First-principles data

When Ni2Co2PtSi10 (R3m) (at p = 3 GPa) is calculated with r²SCAN, the lattice constant a is 3.792 Å, the lattice constant c is 47.34 Å, the density is 6.009 g/cm³, the mean distance to the nearest neighbour is 2.281 Å and the mean distance from the Pt site to its 8 nearest neighbours is 2.458 Å.
We ran r²SCAN on AlAg2NaCl6 (R3) (+2.4% biaxial (10-10) strain at constant perpendicular cell length) (remark: doubtful) and found that its energy relative to the unstrained cell is 4.635 meV/atom.